compound  system  functional  remark  stable charge state at the Ge VBM [e]  q(EF = EC), Ge [e]
a Ge dangling bond (backed by three Ge) near the interface of GeO2 on Ge(001) (model 2)  2.3 Å into the Ge from interface 1  HISS  one site in one model; shallow levels aren't counted  0.00  -1